Simulation summary

1. InGaZnO4 quenched into the amorphous state at 270 K ps⁻¹, Zn atom (bonded to 4 O; 3.01 Å from the defect) at an O vacancy holding one H (charge -1; as H on metal; the missing O was bonded to 2 In, 1 Ga and 1 Zn; nearest metals In at 1.9 Å, Ga at 1.9 Å, Zn at 2.0 Å, In at 2.7 Å and Ga at 3.6 Å): LAK on r2SCAN geometries (remark: such values missed their lab check; a learned potential made the glass; it may ionize in a larger cell; metals trap two of the electrons, and in HSE06 such forms are almost never as stable as charge +1) zinc-67 quadrupolar coupling C_Q 24.3 MHz